Calculations on an In atom (neighbours O at 2.03, 2.16, 2.21 and 2.24 Å; nearest metal In at 3.03 Å; 2.46 Å from the defect) at an O vacancy (charge +1; the missing O was bonded to 2 In and 2 Zn; nearest metals In at 2.2 Å, Zn at 2.4 Å, In at 2.5 Å, Zn at 2.6 Å and Ga at 3.7 Å) in amorphous InGaZnO4 of low density (5.24 g/cm³) with r2SCAN (remark: not checked against measurements; a learned potential made the glass; this method's Ga and In couplings were 30 to 70% too small in two measured radicals; the isotropic part lacks core polarization; this form is never the stable one in HSE06) yield an isotropic ¹¹⁵In hyperfine coupling of 1807 MHz, a principal ¹¹⁵In hyperfine value (smallest in size) of 1762 MHz, a principal ¹¹⁵In hyperfine value (middle in size) of 1767 MHz and a principal ¹¹⁵In hyperfine value (largest in size) of 1892 MHz.